Computed values

formula	system	method	remark	result
BN(1L)/Ga2Se3(1L) stack (polar Ga2Se3, α-In2Se3 prototype)	√7×√7 on √3×√3 cells, rotated by 11°, the polar layer strained to fit, as the polar layer's dipole switches from away from BN to toward it	HSE06 on r2SCAN+rVV10 geometries	not checked against measurements	Δ[E_VBM(BN) − E_VBM(polar layer)] -1.301 eV; atom-averaged electrostatic potential shift, BN minus polar layer 1.262 V
monolayer GaSe-type AlS on a polar monolayer of CuInP2S6	√3×√3 on 1×1 cells, rotated by 30°, the polar layer strained to fit, as the polar layer's dipole switches from away from GaSe-type AlS to toward it	HSE06 on r2SCAN+rVV10 geometries	not checked against measurements	change in the valence band offset (GaSe-type AlS's edge minus the polar layer's) -0.531 eV; change in the conduction band offset (GaSe-type AlS's edge minus the polar layer's) -0.677 eV; change in the mean electrostatic potential at GaSe-type AlS's atoms relative to the polar layer's 0.582 V